First-principles data

Compound	Space group	Method	Shear modulus [GPa]	Young's modulus [GPa]
Li2CdSnS4	Pmn21	r2SCAN meta-GGA	16	43
Ge4 Sc2 Ti3	P21/c, monoclinic	r2SCAN meta-GGA	78	191
Li1 Rh3 Zr2	P4/mmm, tetragonal	r2SCAN meta-GGA	53	143
Ag1 Cu1 Te3 Ti1	C2/m, monoclinic	r2SCAN meta-GGA	22	56